When Hg4 S1 Se3 in P3m1, trigonal is calculated with AM05, the single-crystal elastic constant C44 is 10.83 GPa, the Poisson's ratio (Hill) is 0.390, the longitudinal acoustic velocity (polycrystalline average) is 3.013 km/s, the speed of sound (shear waves, polycrystal) is 1.278 km/s and the θD^el is 140.3 K.
When Hf1 Mo1 N2 in P-6m2, hexagonal is calculated with PET-OMat-S (machine-learned potential), the single-crystal elastic constant C44 is 172.9 GPa, the Poisson's ratio (Hill) is 0.246, the longitudinal acoustic velocity (polycrystalline average) is 6.871 km/s, the speed of sound (shear waves, polycrystal) is 3.985 km/s and the θD^el is 593.2 K.
When Al1 Ga3 N5 Tl1 in R3m, rhombohedral is calculated with PET-MAD-S 1.6+D3(BJ) (machine-learned potential), the single-crystal elastic constant C44 is 70.63 GPa, the Poisson's ratio (Hill) is 0.283, the longitudinal acoustic velocity (polycrystalline average) is 6.495 km/s, the speed of sound (shear waves, polycrystal) is 3.574 km/s and the θD^el is 516.0 K.
We ran PET-OMAD-S+D3(BJ) (machine-learned potential) on 2H-InAs and found that its single-crystal elastic constant C44 is 20.88 GPa, its Poisson's ratio (Hill) is 0.321, its estimated Vickers hardness (empirical correlation) is 3.598 GPa, its longitudinal acoustic velocity (polycrystalline average) is 3.960 km/s, its speed of sound (shear waves, polycrystal) is 2.035 km/s and its θD^el is 225.1 K. Experimentally, InAs (F-43m) has a Poisson's ratio of 0.3, a microindentation hardness of 380 kgf/mm², a longitudinal speed of sound of 4.35 km/s, a transverse speed of sound of 2.35 km/s and a Debye temperature of 262 K.